Simulation summary

α-cristobalite-type SiO2(101) with a surface OCH3 concentration of 4.9 × 10¹⁸ m⁻², reacted HBr (split into CH3Br (with CH3 from the slab, with no bond to the surface) and H (on O)), θ = 0.61 nm⁻²; r²SCAN on r²SCAN+rVV10 geometries (remark: other products may be lower); E_vac(with adsorbate) − E_vac(without adsorbate) 0.10 eV
fluorinated (-111) surface of monoclinic HfO2 with 18.3 F atoms per nm², intact adsorbed H2O2, θ = 0.76 nm⁻²; r²SCAN on r²SCAN+rVV10 geometries (remark: the surface is metastable, as it has a lower form; a bond of the surface opens); E_vac(with adsorbate) − E_vac(without adsorbate) -0.40 eV